Simulation summary

formula; symmetry; system; method; result
TiW3; Fm-3m; (110) surface, 4.4 Å film; GGA-PBEsol; γ_surf 3.11 J m⁻²
NiAs-type CuSn; No. 194; -; vdW-DF3-opt1; near-Fermi-level density of states (DOS, window half-width ≈ 0.4 eV) 0.337 states/eV per atom
intermetallic PdCuZnAl; -; film, in (110) orientation,, thickness ≈ 11 Å, In substituted for the outermost Al; GGA-PBEsol; "average nearest-neighbor distance 2.540 Å; out-of-plane distance between the outermost atoms 9.259 Å; d_NN between a substituted site and the rest of the film 2.661 Å"
tetragonal lanthanum indium selenide La₅InSe₄(100) surface; No. 87; 9.7 Å thin film; r2SCAN meta-GGA; vacuum work function 2.68 eV